With r2SCAN with HSE06 band edges, we obtain for an interstitial magnesium atom in B-tantala (remark: further charges may be stable) a number of unpaired spins in charge state +2 of 0.00 and a number of unpaired spins in charge state +1 of 1.

With r2SCAN with HSE06 band edges, we obtain for a vacancy on the molybdenum sublattice in monoclinic Bi3InMo2O12 [C2/c] (remark: further charges may be stable) a number of unpaired spins in charge state +1 of 1, a number of unpaired spins in charge state -1 of 1, a number of unpaired spins in charge state -2 of 2 and a number of unpaired spins in charge state -6 of 0.00.

Calculations on a native strontium interstitial in rhombohedral Sr2Zr7O16 [R-3] with r2SCAN with HSE06 band edges yield a number of unpaired spins in charge state +2 of 0.00, a number of unpaired spins in charge state +1 of 1 and a number of unpaired spins in charge state 0 of 0.00.

With r2SCAN with HSE06 band edges, we obtain for In on Si's site in SiB3 [Imma] (site 8h at 0 0.15 0.0) a number of unpaired spins in charge state +1 of 0.00, a number of unpaired spins in charge state 0 of 1 and a number of unpaired spins in charge state -1 of 0.00.

Calculations on a nitrogen-on-oxygen substitution in cubic polonium dioxide [Fm-3m] with r2SCAN with HSE06 band edges yield a number of unpaired spins in charge state +3 of 2, a number of unpaired spins in charge state +2 of 1, a number of unpaired spins in charge state +1 of 0.00 and a number of unpaired spins in charge state -1 of 0.00.

With r2SCAN with HSE06 band edges, we obtain for a nitrogen-on-sulfur substitution in hexagonal La3ZnAlS7 [P6_3] (Wyckoff site 2b, x = 1/3, y = 2/3, z = 0.78) a number of unpaired spins in charge state +3 of 0.00, a number of unpaired spins in charge state 0 of 1 and a number of unpaired spins in charge state -1 of 0.00.

With r2SCAN+rVV10 with HSE06 band edges, we obtain for a native aluminum interstitial in cubic aluminum antimonide [F-43m] a number of unpaired spins in charge state +1 of 0.00 and a number of unpaired spins in charge state 0 of 1.

Calculations on an antimony-on-tin substitution in monoclinic Li2SnSe3 [Cc] with r2SCAN+rVV10 with HSE06 band edges yield a number of unpaired spins in charge state +1 of 0.00, a number of unpaired spins in charge state 0 of 1 and a number of unpaired spins in charge state -1 of 0.00.

Calculations on a native strontium interstitial in monoclinic Sr5Ti2N6 [C2/c] with r2SCAN with HSE06 band edges (remark: further charges may be stable) yield a number of unpaired spins in charge state +2 of 0.00 and a number of unpaired spins in charge state +1 of 1.

Calculations on a vacancy on the silver sublattice in tetragonal CsAgO [I4/mmm] with r2SCAN+rVV10 with HSE06 band edges yield a number of unpaired spins in charge state +1 of 0.00, a number of unpaired spins in charge state 0 of 1 and a number of unpaired spins in charge state -1 of 0.00.

Calculations on a bromine-on-sulfur substitution in orthorhombic iridium sesquisulfide [Pbcn] (8d site (0.15, 0.11, 0.39)) with r2SCAN with HSE06 band edges (remark: further charges may be stable) yield a number of unpaired spins in charge state +1 of 0.00 and a number of unpaired spins in charge state 0 of 1.

Calculations on a lithium-on-strontium substitution in rhombohedral SrCaNF [R3m] with r2SCAN with HSE06 band edges (remark: further charges may be stable) yield a number of unpaired spins in charge state 0 of 1 and a number of unpaired spins in charge state -1 of 0.00.

Calculations on N on O's site in Li4UO5 [I4/m] (site 2b at 0 0 0.5) with r2SCAN with HSE06 band edges yield a number of unpaired spins in charge state +1 of 2, a number of unpaired spins in charge state 0 of 1 and a number of unpaired spins in charge state -1 of 0.00.

With r2SCAN with HSE06 band edges, we obtain for a magnesium-on-bismuth substitution in monoclinic pentabismuth heptaoxide nitrate [P2_1/c] (Wyckoff position 4e at (0.3, 0.56, 0.41)) (remark: further charges may be stable) a number of unpaired spins in charge state 0 of 1 and a number of unpaired spins in charge state -1 of 0.00.

With r2SCAN with HSE06 band edges, we obtain for an interstitial tantalum atom in zinc-blende Ge0.5Si0.5 a number of unpaired spins in charge state 0 of 1 and a number of unpaired spins in charge state -1 of 0.00.

With r2SCAN with HSE06 band edges, we obtain for a vacancy on the gallium sublattice in hexagonal gallium sesquisulfide (6a (0.01, 0.33, 0)) (remark: further charges may be stable) a number of unpaired spins in charge state +2 of 1, a number of unpaired spins in charge state +1 of 0.00, a number of unpaired spins in charge state -1 of 0.00, a number of unpaired spins in charge state -2 of 1 and a number of unpaired spins in charge state -3 of 0.00.

Calculations on Ta on In's site in Ba2InTaO6 [Fm-3m] with r2SCAN with HSE06 band edges (remark: further charges may be stable) yield a number of unpaired spins in charge state +2 of 0.00, a number of unpaired spins in charge state +1 of 1, a number of unpaired spins in charge state 0 of 2, a number of unpaired spins in charge state -1 of 3, a number of unpaired spins in charge state -2 of 2 and a number of unpaired spins in charge state -3 of 1.

Calculations on a vacancy on the gallium sublattice in rhombohedral CdGa4As4S [R3m] (3a (0, 0, 0.6)) with r2SCAN with HSE06 band edges (remark: further charges may be stable) yield a number of unpaired spins in charge state -2 of 1 and a number of unpaired spins in charge state -3 of 0.00.

With r2SCAN+rVV10 with HSE06 band edges, we obtain for a vacancy on the sodium sublattice in tetragonal CsNaTe [P4/nmm] (remark: further charges may be stable) a number of unpaired spins in charge state 0 of 1 and a number of unpaired spins in charge state -1 of 0.00.

With r2SCAN with HSE06 band edges, we obtain for a potassium-on-barium substitution in monoclinic dibarium trisilicate [P2_1/c] (Wyckoff position 4e at (0.08, 0.23, 0.11)) (remark: further charges may be stable) a number of unpaired spins in charge state 0 of 1 and a number of unpaired spins in charge state -1 of 0.00.

Calculations on Si on O's site in tetragonal BaTiO3 [P4mm] (site 1b at 0.5 0.5 0.04) with r2SCAN with HSE06 band edges (remark: further charges may be stable; By its imaginary polar vibration the perfect crystal would distort at 0 K, and these numbers are for the undistorted form) yield a number of unpaired spins in charge state +4 of 0.00, a number of unpaired spins in charge state +3 of 1 and a number of unpaired spins in charge state +2 of 0.00.

Calculations on a vacancy on the oxygen sublattice in hexagonal BaGeSi3O9 [P-6c2] (Wyckoff position 6k (0.41, 0.26, 0.25)) with r2SCAN with HSE06 band edges (remark: further charges may be stable) yield a number of unpaired spins in charge state +2 of 0.00, a number of unpaired spins in charge state +1 of 1 and a number of unpaired spins in charge state 0 of 0.00.

With r2SCAN with HSE06 band edges, we obtain for oxygen on the fluorine site in rhombohedral lanthanum oxyfluoride (remark: further charges may be stable) a number of unpaired spins in charge state 0 of 1 and a number of unpaired spins in charge state -1 of 0.00.

With r2SCAN with HSE06 band edges, we obtain for a vacancy on the yttrium sublattice in orthorhombic yttrium metaborate [Ibam] a number of unpaired spins in charge state +1 of 0.00, a number of unpaired spins in charge state -2 of 1 and a number of unpaired spins in charge state -3 of 0.00.